formula & case & theory & remark & result \\
\hline
bare Cu(111) slab & P atom (bonded to 4 O) of intact adsorbed PO(OMe)3, adsorbed at a surface density of 1.14 × 10¹⁴ per cm² & r2SCAN+rVV10 & - & min. P-O bond distance 1.48 Å; max. P-O bond distance 1.58 Å; height along the surface normal, measured from the adsorbate-free slab's topmost heavy atom 3.2 Å \\
α-cristobalite SiO2(101) with 4.9 single silanols per nm² & P atom (in C2H6O3P; bonded to 3 O, and to O of the surface) of the adsorbed product of the step O-H* + PO(OMe)3 → O-PO(OMe)2* + MeOH, coverage 0.61 per nm² & r2SCAN+rVV10 & the product may have lower forms & min. P-O bond distance 1.48 Å; max. P-O bond distance 1.56 Å; adsorbate–surface P–O bond length 1.58 Å; height along the surface normal, measured from the adsorbate-free slab's topmost heavy atom 1.3 Å \\